Calculated properties

According to PET-OMat-S+D3(BJ) (machine-learned potential), C10H18Br2N4S2Sn (P-1) (under an applied pressure of 2 GPa) has a min. optical phonon freq. at Γ (imag. as negative) of 53.56 cm⁻¹.

At the TM level, Zr4PbC2Se (P-6m2) (remark: doubtful: it includes the strain energy of another functional's geometry) shows a ΔEf of -1.07 eV/atom.

At the GGA-PBEsol level, CuZn7 (R-3m) shows a density of states within about 0.4 eV of the Fermi energy of 0.276 states/eV per atom.

At the PET-OMat-S (machine-learned potential) level, NaAlSTe (I2_12_12_1) shows a Voigt–Reuss–Hill shear modulus of 11.78 GPa, a Hill Young's modulus EH of 30.59 GPa, a Poisson's ratio (Hill) of 0.299, a longitudinal acoustic velocity (polycrystalline average) of 3.644 km s⁻¹, a transverse elastic wave velocity in the polycrystal of 1.952 km s⁻¹ and a θD from elastic constants of 213.3 K.

According to r²SCAN, Ag6In2BiSb (P-6m2) has a calculated band gap Eg of 0.00 eV.

According to SevenNet-l3i5 (machine-learned potential), MnAl (Pm-3m) ((110)-plane biaxial strain: +0.5%) has a strain-induced change in total energy of 0.427 meV per atom and an average in-plane stress (tensile positive) of 1.046 GPa.

According to r²SCAN, cubic LaCuO3 (under an applied pressure of 8 GPa) has a lattice parameter along the a axis of 3.792 Å, a density of 7.626 g/cm³, a ⟨dNN⟩ of 2.053 Å, a shortest Cu nearest-neighbour distance of 1.896 Å, a longest center-to-vertex distance in the Cu coordination polyhedron of 1.896 Å and a volumetric strain of -3.742 %.

At the r²SCAN level, MnNiSi4 (P4/mmm) shows a lattice parameter along the a axis of 2.753 Å, a c lattice constant of 10.13 Å, a density of 4.889 g/cm³ and a ⟨dNN⟩ of 2.359 Å.

According to r²SCAN, LiGeBiTe3 (P3m1) has an electron band mass of 0.24 m_e.

At the DFT-LDA level, GaS2 (P-1) (remark: doubtful: it relaxed to a cell whose proportions differ from the given one's by over 8%) shows a mean atomic volume of 20.7 Å³/atom.

At the HSE06@PBE level, ZrSiC2 (P3m1) ((0001)-plane biaxial strain: +0.75%) shows a calculated band gap Eg of 1.03 eV.

According to r²SCAN, Tl2CuMnCl6 (C2/m) (120° spin-spiral state) has a net magnetic moment μ of 0.00 Bohr magnetons per atom.

According to DFT-LDA, VReFe4 (F-43m) (+2% biaxial (001) strain at constant perpendicular cell length) has a net magnetic moment μ of 0.53 Bohr magnetons per atom.

At the r²SCAN level, YTa7O19 (P-6c2) ((0001)-plane biaxial strain: +1%) shows a lattice parameter along the a axis of 6.273 Å, a c lattice constant of 19.80 Å, a density of 8.168 g/cm³, a ⟨dNN⟩ of 1.986 Å, a shortest Y nearest-neighbour distance of 2.402 Å and a longest center-to-vertex distance in the Y coordination polyhedron of 2.613 Å.

According to GGA-PBEsol, TaPb2 (Fddd) (uniaxially strained by +2% along [010]) has a mean atomic volume of 23.8 Å³/atom.

At the r²SCAN level, Sc2CuGe3 (P-6m2) shows a density of states within about 0.2 eV of the Fermi energy of 0.405 states/eV per atom.